At the HSE03 level, a 2D slab of BiSbTe3 shows an electron affinity χ of 4.51 eV.
At the LAK level, SnPbGeSiO8 (space group P2) (remark: doubtful: it includes the strain energy of another functional's geometry) shows an E_mix (ref. SnGe2SiO8 and SnPb2SiO8, both P2) of 56.80 meV/atom.
According to PW91, antiperovskite trisodium oxybromide has a V/N of 19.7 Å³/atom.
At the DFT (LDA) level, monoclinic GeSiO4(010) surface (space group P21/c) (t_film = 8.7 Å) (remark: doubtful: it includes the strain energy of another functional's geometry) shows a surface energy of 1.42 J m-2.